First-principles data

## FeSrSi (space group P4/nmm, no. 129)
r²SCAN results
volume per atom: 21.9 Å³/atom